Calculated properties

Sb substituting for Te in HfTeH2 (R3m) (1 in 16) was studied in r2SCAN+rVV10 (remark: doubtful), where its substitution energy E_sub equals 1.33 eV.
Within PET-OMat-S (machine-learned potential), Y-site Sr in B1 yttrium nitride (site fraction 1/27) is found to have a substitution energy E_sub of 3.23 eV.
Within r2SCAN+D3(BJ), Te substituting for Se (site 2 of 2) in gamma-GaSe (R3m) (1 in 14) is found to have a substitution energy E_sub of 0.64 eV.
Within r2SCAN, Te substituting for Se in CsHSe (R3m) (1 in 16) is found to have a substitution energy E_sub of 0.55 eV.
Within PBEsol, Si-site Re in C40 chromium disilicide (P6_222) (site fraction 1/18) is found to have a substitution energy E_sub of 3.12 eV.
In substituting for Au in HfZr2PtAu2Al3 (Amm2) (1 in 8) was studied in r2SCAN+rVV10, where its substitution energy E_sub equals 1.17 eV.
Cd substituting for Zn in SrCaZnPAs (Cmc21) (1 in 6) was studied in r2SCAN+rVV10 (remark: doubtful: it includes the strain energy of another functional's geometry), where its substitution energy E_sub equals 0.25 eV.
S-site Se (3-fold site) in Sb2STe2 (Cm) (site fraction 1/6) was studied in rev-vdW-DF2, where its substitution energy E_sub equals 0.03 eV.
As-site P in Sr2CaNAs (Imma) (site fraction 1/8) was studied in HSE06, where its substitution energy E_sub equals 0.38 eV.
Within MS0, Sr-site K in SrMg6Al2 (P4/mmm) (site fraction 1/4) is found to have a substitution energy E_sub of 1.46 eV.
In substituting for Cd (site 3 of 3) in MgCd5Te6 (P2) (1 in 10) was studied in HSE06 (remark: doubtful: it includes the strain energy of another functional's geometry), where its substitution energy E_sub equals 1.16 eV.
Fe substituting for Mo (site 2 of 3) in WMo3S2Se6 (Pmm2) (1 in 6) was studied in HSE06 (remark: doubtful: it includes the strain energy of another functional's geometry), where its substitution energy E_sub equals 3.24 eV.
Within r2SCAN, Pt-site Pd (12-fold site) in SrPt3P (C2/m) (site fraction 1/18) is found to have a substitution energy E_sub of 0.00 eV.
Pt-site Nb in TiSnPt2Se8 (P-1) (site fraction 1/4) was studied in r2SCAN+rVV10, where its substitution energy E_sub equals -0.78 eV.
Within SevenNet-0 (machine-learned potential), Al-site Zn in Ni2Cu3Al3 (P-62m) (site fraction 1/9) is found to have a substitution energy E_sub of 0.80 eV.
Within PBEsol, Hf-site Zr in HfTiInAl (P4mm) (site fraction 1/8) is found to have a substitution energy E_sub of -0.23 eV.